1. Nb5IrRh4 in P4/mmm, (110)-oriented surface, 8.0 Å thick film: r²SCAN+D3(BJ)-ATM electronic density of states near the Fermi level (within about 0.2 eV) 0.969 states/eV per atom